TaNb3W2Mo2 (I4mm) by LDA (remark: doubtful: it includes the strain energy of another functional's geometry) -> energy of mixing from Ta2WMo and Nb2WMo in the P4/mmm structure -0.482 meV/atom